| crystal | space group | case | theory | remark | result |
|---|---|---|---|---|---|
| amorphous HfO2 layer between (001)-oriented TaN electrodes with an additional 4.8 oxygen atoms per square nanometre | - | Ta atom (bonded to 3 O at 2.04 to 2.09 Å and 5 N at 2.09 to 2.52 Å; 0.5 Å outside the electrode's outer plane) in a stack | r2SCAN | one small model of the interface; the stack has a lower, rebuilt form | Bader partial charge q of tantalum (ground state) 2.66 e |
| undoped tetragonal Hf0.25Zr0.75O2 (P42/nmc) with charge-uncompensated vacancies on 3.12% of O sites | - | stress-free, one quasi-random Zr24Hf8O62 cell | r2SCAN+rVV10 | not checked against measurements | direction-averaged optical permittivity 5.46 |
| gas-phase reaction Sr(NEtMe)2 → SrH(NEtMe) + MeN=CHMe | - | - | ωB97M(2)//PBE0-D3(BJ) | not checked against measurements; the saddle lies below the separated products | ΔH‡ (298 K), one step 87.7 kJ/mol |
| hexagonal lanthanum sesquioxide | - | H–H defect pair (H_i–H_i), in its lowest form at each charge | DD-r2SCAN | not checked against measurements | min eig(Pij), elastic dipole tensor, q = +2, EF − E_VBM = 0 (positive for expansion) 9.4 eV; intermediate principal value of the force dipole tensor (elastic dipole, positive for dilation of the crystal) in the +2 charge state, EF at the valence band top 11.5 eV; most positive principal value of the elastic dipole tensor for charge state +2, Fermi level pinned at the VBM (positive for an expansive defect) 16.3 eV |
| TaReSi | P-62m, hexagonal | r2SCAN structure | HSE06 | - | average Fermi velocity 3.47 ×10⁵ m/s |
| amorphous In-Ga-Zn oxide (In:Ga:Zn = 3:2:1) | - | O atom (bonded to 2 In and 1 Ga at 1.85 to 2.18 Å), defect-free, quenched sample 2 | r2SCAN with semicore states | such values missed their lab check; a learned potential made the glass | oxygen-17 quadrupolar coupling C_Q 5.45 MHz |
| bare wurtzite ZnO(10-10) | - | ordered monolayer of the thiol C8H18S (R-SH → RS* + H*, R = octyl, H* on a surface anion), 2.98 molecules per nm², 1 per cell | r2SCAN+rVV10 on rev-vdW-DF2 geometries | not checked against measurements | ΔE_rxn per molecule (vs uncoated surface + gas, negative if favourable) -2.67 eV |
| organosilicate glass (SiCOH) with 25% of the bridging O atoms replaced by CH2 (Si32C16O48H32 supercell) | - | reaction Si-C + H2 → Si-H + H-C of one molecule with one Si-C bond, at one 1.86 Å bond picked for a low transition state, with the attacked Si bonded to 1 O and 3 C, and the leaving C to 2 H and 2 Si at angles of 99°, 107° and 132° to the bond | PBE0-D3(BJ) on r2SCAN+rVV10 geometries | not checked against measurements; the glass is a bond-switching model | ΔE(free molecule + empty glass → pre-reaction complex) -0.01 eV |
| SiBr2Cl2* → SiBr2Cl* + Cl* on the Si-terminated TaSi2(10-12) surface | - | - | r2SCAN+rVV10//rev-vdW-DF2 | the same calculation in rev-vdW-DF2 missed its lab check | activation energy (Ea) relative to the adsorbed reactant state 0.73 eV; energy of the activated complex relative to the reactant in the gas phase 0.25 eV |
| gas-phase formation of GeCl3NHNH2 and HCl from GeCl4 and N2H4 by protonolysis | - | - | CCSD(T)//ωB97X-D3(BJ) | - | ΔH_rxn at 298 K 29.0 kJ/mol |
| CH3CHCH2* on Si-terminated Mo3Si(110) | - | - | detailed balance with unit sticking on optB88-vdW//rev-vdW-DF2 | the same calculation in rev-vdW-DF2 missed its lab check on binding energies | log10 k_des(200 °C) in s⁻¹ 10.4; log10 k_des(300 °C) in s⁻¹ 11.6; log10 k_des(400 °C) in s⁻¹ 12.4 |
| a-Al2O3-coated a-SiO2 | - | Al atom (bonded to 4 O at 1.77 to 1.98 Å and 1 Si at 2.58 Å; 1.5 Å from the defect's centre; 0.2 Å into the amorphous Al2O3 from the interface) at an O vacancy (charge 0; 0.5 Å into the amorphous SiO2 from the interface) in a stack | r2SCAN ΔSCF on HSE06 geometries | atoms' shifts narrowly missed their lab check; one small model of the interface; the frozen core made Al's shifts 12% off in test molecules | Al 2p CLS vs. the same atom with the defect absent 0.01 eV |
| Pb-substituted polar orthorhombic Hf0.5Zr0.5O2 with Pb on 3.12% of cation sites and 1.56% of the O sites vacant to compensate it | - | stress-free, one quasi-random Zr16Hf15PbO63 cell, single domain, axis 1 the long one and 3 along the polarization as counted from fluorite | HSE06 | not checked against measurements | 33 component of the piezoelectric strain tensor d -1.4 pm/V; 31 component of the piezoelectric strain tensor d -4.3 pm/V; 32 component of the piezoelectric strain tensor d -2.5 pm/V; 15 component of the piezoelectric strain tensor d -4.0 pm/V; 24 component of the piezoelectric strain tensor d 6.4 pm/V; d33,f (clamped film, along c) -3.24 pm/V |
| Si–Ge bond cleavage in SiH3-GeH3 (a cluster model of SiGe) by OH⁻ in aqueous solution | - | 3 further explicit waters, etchant at 1 mol/L, associative path | LC-ωPBE-D3(BJ)/SMD//B3LYP-D4 | this method missed its lab check; ωB97M-V's barriers for Ge and SiGe are far above those from measured etch rates | overall free-energy barrier ΔG‡ (25 °C, largest climb from the reactants or any earlier minimum) 58.7 kJ/mol; common logarithm of the transition-state theory (TST) rate per bond per second in 1 molar etchant at 25 °C 2.5 |
| gaseous ReO2(OMe) | - | name: methoxodioxorhenium | ωB97M-V//ωB97X-D3(BJ) | - | ground-state 2S + 1 value 1 |
| 4H-carborundum | - | Zn substituting for C (Zn_C), on the 2b site with 4 Si neighbours at a mean 1.88 Å | r2SCAN with HSE06 band edges | a charge may not be stable; the host's gap may be too narrow | (−1/−2) charge transition level above the VBM 2.88 eV; (−1/−2) charge transition level below the CBM 0.26 eV |
| BBB ring adsorbed on Mo(321) | - | - | optB88-vdW//rev-vdW-DF2 | the same calculation in rev-vdW-DF2 missed its lab check | formation energy ΔEf with respect to gaseous BH3 and H2 -4.05 eV |
| aqueous-phase Si–N bond cleavage by H2O, assisted by H3PO4, at the Si(NH2)2-NH linkage of the ring Si(NH2)2NH(SiH2NH) (cluster model of silicon nitride) | - | 3 further explicit waters, etchant at 1 mol/L, associative path | LC-ωPBE-D3(BJ)/SMD//B3LYP-D4 | this method missed its lab check | relative free energy of the product complex (PC) at 25 °C, with the sum of the isolated reactants set to zero -159.9 kJ/mol |
| amorphous mixed oxide of indium, gallium and zinc in the atomic proportions 2:1:1 | - | In atom (bonded to 5 O at 2.06 to 2.19 Å), defect-free, quenched sample 5 | r2SCAN | such values missed their lab check, which had only other elements; a learned potential made the glass | C_Q (e²qQ/h) of ¹¹⁵In 294 MHz; ηQ 0.43 |
| gaseous YH2 | - | name: yttrium dihydride | binary-encounter-Bethe (BEB) theory on Hartree-Fock orbitals with an ωB97M-V threshold | not checked against measurements; Hartree-Fock's electronic state may differ from DFT's | electron-impact ionization rate constant (Maxwellian EEDF, Te = 2 eV) 1.6e-15 m³/s; electron-impact ionization rate constant (Maxwellian EEDF, Te = 3 eV) 6.9e-15 m³/s; electron-impact ionization rate constant (Maxwellian EEDF, Te = 5 eV) 2.6e-14 m³/s; electron-impact ionization rate constant (Maxwellian EEDF, Te = 10 eV) 8.2e-14 m³/s |
| Cu (copper) | Fm-3m, cubic | B-S pair (interstitial B and S on Cu's site), 108-site supercell, 1.83 Å apart, sharing no host neighbours, B beside 4 Cu | r2SCAN | - | S off-site displacement 0.74 Å |
| C₃≡Si• centre near the nitrided SiO2/4H-SiC interfaces on the polar faces | - | 0.7 Å into the 4H-SiC from interface 1, the Si face, (0001), of 4H-SiC against nitrided SiO2, total charge 0, reaction: Si• + HF → Si-F + H | r2SCAN + harmonic transition-state theory | one path at one site in one model; the reactants have a lower arrangement; only H's modes are counted; no tunnelling; not checked against measurements | ratio of forward rate constants for H and D, kf(H)/kf(D), at 125 °C 5.0; ratio of forward rate constants for H and D, kf(H)/kf(D), at 400 °C 2.7 |
| fcc Cu(001) / Al-terminated CsCl-type RuAl(001) junction | - | listed from the bottom up, matched at 13:10 surface cells, strained by up to 1.7%, each crystal's close-packed rows turned from the last one's by 15° | PBEsol | the same calculation in r2SCAN missed its lab check; an idealized interface | work of adhesion between bottom Cu and top RuAl 2.51 J m-2 |
| decomposition SiF2I2* → SiF2I* + I* over Ni-terminated δ-Ni2Si(100), indexed with b < a < c | - | - | harmonic transition-state theory on RPBE//rev-vdW-DF2 | - | log10 k_fwd (s⁻¹) at 200 °C 8.9; log10 k_fwd (s⁻¹) at 300 °C 9.5; log10 k_fwd (s⁻¹) at 400 °C 10.0; log10 of the reactive uptake coefficient per gas-surface collision at T = 300 °C -4.4 |
| gas-phase reaction Ge(nPr)Cl3 → GeHCl3 + propene | - | - | CCSD(T)//PBE0-D3(BJ) | not checked against measurements | ΔH‡ (298 K), one step 337.3 kJ/mol |
| amorphous SiO2 with 4.1 OH per nm² | - | tricarbonyl(trimethylenemethane)ruthenium adsorbed on a full inhibitor layer of (dimethylamino)trimethylsilane (bound by SiMe3(NMe2) + H* → SiC3H9* + C2H7N; 2.8 per nm²), 1.45 nm² cell | r2SCAN+rVV10 | one patch of a glass that a learned potential made; the slab has a lower form | shortest distance from the molecule's O to the surface's Si 3.42 Å; vertical distance of the precursor's Ru above the undisturbed layer's highest heavy atom 1.5 Å; net molecular charge in the adsorbed state (Bader partitioning) -0.02 e |
| the gas-phase reaction MoEt6 + H2O → MoEt5(OH) + C2H6 | - | - | ωB97M-V//PBE0-D3(BJ) | not checked against measurements | enthalpy of reaction at 298 K -133.8 kJ/mol; ΔG (298 K, 1 bar) -133 kJ/mol; ΔG (500 K, 1 bar) -135 kJ/mol; ΔG (700 K, 1 bar) -136 kJ/mol |
| [Ru(C2H4N4)(OH)(H2O)4]²⁺(aq) | - | octahedral, doublet, ligand bound by 1 ring N, protonated at ring N; ligand, in any protonation state: 3-amino-1,2,4-triazole | ωB97M-V/SMD//B3LYP-D4 with no outer waters | - | highest occupied orbital eigenvalue εH -9.028 eV; LUMO energy (may be a diffuse state) -0.784 eV; continuum-model energy of solvation -881.8 kJ/mol; dipole moment relative to the centre of mass 11.84 D |
| (2×2)-O/Ru(0001) (0.25 ML, hcp hollow) | - | Si atom (bonded to 3 H, and to 3 Ru of the surface) of intact adsorbed SiH3, coverage 0.99 per nm² | RPBE ΔSCF on r2SCAN+rVV10 geometries | not checked against measurements; at best metastable, as a reacted form is lower | EB(Si 2p3/2) + Φ(adsorbate-free surface) − EB(Si 2p3/2 of Si bonded to 4 H in gas-phase SiH4) -2.61 eV |
| CH2C(O)O* dissociation into CH2* and CO2* on Co(0001) | - | - | rev-vdW-DF2 | - | C···C distance in the TS, breaking bond 1.97 Å; abs(ν_imag) at the TS, rigid slab 394 1/cm; net atomic Bader charges summed over the adsorbate in the transition state -1.22 e; ZPE correction to the forward barrier -0.10 eV |
| MoO(OH)Cl2 adsorbed on Si-terminated Mo5Si3(110) | - | - | RPBE//rev-vdW-DF2 | the same calculation in rev-vdW-DF2 missed its lab check; a bond is so stretched that an adsorbate may be little more than its pieces; some starts fell apart, so it may be short-lived | E_form using solid Mo and HCl, H2O and H2 gases as references -2.31 eV |
| Li–Br bond scission on electron attachment to gas-phase LiBr giving Li⁻ and neutral Br | - | - | B2GP-PLYP-D3(BJ)//ωB97X-D3(BJ) | not checked against measurements | thermodynamic threshold energy at 0 K 3.69 eV |